DFT results

| formula | symmetry | functional | ΔH$_{mix}$ relative to HgZn$_3$S$_4$ (Cm) and HgZn$_3$Te$_4$ (Cm) [meV/atom] |
|---|---|---|---|
| HgZn$_3$Te$_2$S$_2$ | Cm, no. 8 | r2SCAN | 73.90 |